Simulation summary

GaSiO3 (P-31m), wavelength: 150 by HSE06 hybrid DFT → 150 nm refractive index calculated with the HSE06 hybrid functional 1.58, optical birefringence at a wavelength of 150 nm based on the HSE06 electronic structure 0.512